DFT results

According to DFT-PBEsol, the (110) surface of zinc-blende SiGe (F-43m) (11.8 Å film, hydrogen-capped) has a distance between the film's outermost nuclei other than H of 9.768 Å and a shortest distance between two atoms other than H of 2.390 Å. At the DFT-PBE level, elemental silicon-XII(11-20) (d_slab = 7.1 Å, hydrogen termination) shows a distance between the film's outermost nuclei other than H of 6.705 Å and a shortest distance between two atoms other than H of 2.322 Å. According to DFT-PBE, R8 germanium(11-20) (R-3) (d_slab = 17.5 Å, hydrogen termination) has a distance between the film's outermost nuclei other than H of 17.00 Å and a shortest distance between two atoms other than H of 2.435 Å.